amorphous In-Zn oxide (In:Zn = 1:2), Zn atom (bonded to 4 O; 3.13 Å from the defect) at an O vacancy (charge +2; the missing O was bonded to 4 In; nearest metals In at 2.1 Å, In at 2.2 Å, In at 2.4 Å, In at 2.8 Å and Zn at 3.0 Å) | HSE06 on r2SCAN geometries (remark: such values missed their lab check; a learned potential made the glass; includes a lasting rearrangement of the glass; the sign means little, as η is near 1) | ⁶⁷Zn quadrupole coupling C_Q (eQV_zz/h) -12.8 MHz
amorphous 2:2:1 indium-gallium-zinc oxide, O atom (bonded to 1 In, 1 Ga and 1 Zn; 3.25 Å from the defect) at interstitial H (charge -1; as a hydroxyl; nearest metals In at 2.6 Å, In at 2.6 Å, In at 2.7 Å, Ga at 2.8 Å and In at 2.8 Å) | DFT-r2SCAN (remark: not checked against measurements; a learned potential made the glass; it may ionize in a larger cell; metals trap two of the electrons, and in HSE06 such forms are almost never as stable as charge +1; without the cell's charged background, about 0.2 eV higher per unit of positive charge; with the core hole its sign may differ) | O 1s binding energy shift in the initial-state approximation, relative to the O mean in the pristine film 0.35 eV | initial-state chemical shift of the O 1s XPS binding energy from the same atom's defect-free value 0.11 eV
wurtzite ZnS with Ca on 16.7% of the cation sites, stress-free, one quasi-random Zn40Ca8S48 cell | r2SCAN+rVV10 (remark: not checked against measurements; functionals disagree widely) | electromechanical coupling coefficient k_t² 9.4 %
Ge–Si bond cleavage in GeHF₂-SiH₃ (a cluster model of SiGe) by HF in aqueous solution, extra explicit H2O: 3, etchant: 1 mol/L, pathway: direct, no adduct | ωB97M-V/C-PCM//B3LYP-D4 (remark: this method missed its lab check; the change with temperature is unreliable; ωB97M-V's barriers for Ge and SiGe are far above those from measured etch rates) | log10 of the Eyring rate constant per bond (s⁻¹) at 80 °C and 1 M etchant -16.8
amorphous SiO₂ with 4.1 OH/nm², reaction O-H* + Ir(acac)3 → O-Ir(acac)2* + Hacac (Ir(acac)3 = tris(acetylacetonato)iridium) at a full inhibitor layer of (dimethylamino)trimethylsilane (bound by SiMe3(NMe2) + H* → SiC3H9* + C2H7N; 2.8 per nm²), 1.45 nm² supercell | ωB97M-V//r2SCAN+rVV10 (remark: not checked against measurements; crowded by its periodic images; from a constrained structure, not a true saddle; one patch of a glass that a learned potential made; the slab has a lower form) | transition-state energy relative to the adsorbed state 4.23 eV
amorphous HfO₂ with 6.7 OH/nm², bis(cyclopentadienyl)dimethylhafnium adsorbed on a full inhibitor layer of acetic acid (bound by AcOH + OH* → C2H3O2* + H2O; 6.7 per nm²), less one molecule per cell,, 1.19 nm² supercell | rev-vdW-DF2//r2SCAN+rVV10 (remark: not checked against measurements; one patch of a glass that a learned potential made) | adsorption energy of the intact molecule, negative when bound -0.63 eV
Li₄Ba₃Sb₄ (Immm), r2SCAN-optimized geometry with lattice parameters a < b < c | LAK (remark: without dispersion, so weakly bound layers or chains may lie too far apart; its Fermi surface is small, so slight doping could change this greatly; it has a gap, or nearly one, in some functional, so may be no metal) | resistivity–mean free path product for transport along a, constant-λ approximation 1140 ×10⁻¹⁶ Ω m² | resistivity–mean free path product for transport along b, constant-λ approximation 568 ×10⁻¹⁶ Ω m² | ρλ along the c axis at constant λ 12900 ×10⁻¹⁶ Ω m² | ρ0λ from the directionally averaged conductivity in the constant-mean-free-path approximation 1100 ×10⁻¹⁶ Ω m²
O vacancy with two H inside, in amorphous InGaZnO (cation ratio In:Ga:Zn = 2:1:1), averaged over sites | DFT-HSE06 (remark: a learned potential made the glass; not checked against measurements; a larger cell would probably lower r2SCAN's barrier at some sites) | H₂ formation barrier from two metal-bound H (lowest single hop, charge state 0) 1.41 eV